DFT results

monoclinic tungsten diphosphide, r2SCAN structure, axes b < c < a; LAK + Boltzmann transport with a constant relaxation time (remark: the same calculation in r2SCAN missed its lab check on Hall coefficients for a constant mean free path; a component's sign depends on the scattering that is assumed; so anisotropic that a polycrystal's value can lie far from the mean); direction-averaged initial slope dρ_H/dB of the ordinary Hall resistivity at 295 K (negative if electron-like) -6.30 ×10⁻¹⁰ m³/C
an O vacancy near the interface of orthorhombic Hf0.5Zr0.5O2(100) on amorphous SiO2, 1.8 Å into the amorphous SiO2 from interface 1, total charge 0, reaction: Si-Si + H2 → Si-H + H-Si; r²SCAN (remark: one path at one site in one model; not checked against measurements); energy change from the isolated neutral site and gaseous H<sub>2</sub> to the initial state 0.15 eV; E<sub>TS</sub> relative to neutral site + H<sub>2</sub>(g) 2.49 eV
(Zn, Si) co-doped layered hexagonal AlN with 8.33% Zn and 8.33% Si on the cation sites, layers held flat, stress-free, one quasi-random Al40Zn4Si4N48 cell; GGA-PBEsol (remark: not checked against measurements); energy referenced to the wurtzite polymorph 220.7 meV per formula unit
zinc-blende indium monophosphide (space group F-43m), substitutional gallium on the phosphorus site, net spin 3 μB at charge +1 and 2 μB at charge 0; DD-r²SCAN (remark: the same atoms are lower as another defect; the spin is unsure; from an extrapolated curve; such barriers missed their lab check, and real ones can be far lower); electron capture barrier E<sub>b</sub> (classical, CCD, initial charge state q = +1) 0.36 eV
the reaction NiCp(NO)(g) + AlH(CH3)2(g) → NiAl(s) + CpH(g) + HCN(g) + CO(g) + 5/2 H2(g); ωB97M(2) with measured sublimation enthalpies and rev-vdW-DF2's formation energy of the solid (remark: the same calculation in ωB97M-V missed its lab check); 298 K reaction enthalpy -0.65 eV
amorphous In-Ga-Zn-O (In:Ga:Zn = 1:3:2), O atom (neighbours Ga at 1.88 Å (which has 4 O), Zn at 2.05 Å (4 O), Zn at 2.10 Å (5 O), Zn at 2.14 Å (5 O); 2.47 Å from the defect) at an O vacancy (charge +1; the missing O was bonded to 3 Ga; nearest metals Ga at 1.7 Å, Ga at 1.7 Å, Zn at 3.1 Å, Ga at 3.3 Å and Zn at 3.3 Å); HSE06 on r²SCAN geometries (remark: a learned potential made the glass; this form is never the stable one in HSE06); s-orbital spin population in the atom's PAW sphere 0.006 electrons; p component of the local spin magnetization in the PAW sphere 0.047 electrons
wurtzite aluminium nitride (space group P6<sub>3</sub>mc), substitutional hydrogen on the nitrogen site, charge +2, no free-carrier scattering, 1e20 defects/cm³; HSE06 (partly with r²SCAN force constants) + T-matrix and Boltzmann transport (remark: the same calculation in r2SCAN missed its lab check on dopants that give free carriers); mode-averaged phonon scattering rate at 2 THz due solely to defect-induced mass disorder 0.025 ns⁻¹; mode-averaged phonon scattering rate at 3 THz due solely to defect-induced mass disorder 0.12 ns⁻¹; mode-averaged phonon scattering rate at 4 THz due solely to defect-induced mass disorder 0.35 ns⁻¹; mode-averaged phonon scattering rate at 6 THz due solely to defect-induced mass disorder 1.6 ns⁻¹; mode-averaged phonon scattering rate at 8 THz due solely to defect-induced mass disorder 7.4 ns⁻¹; mode-averaged phonon scattering rate at 12 THz due solely to defect-induced mass disorder 5.7 ns⁻¹
Ti adatom on Ni(111); r²SCAN+rVV10 (remark: this method missed its lab check on barriers); minimum activation energy for surface diffusion by hopping 0.117 eV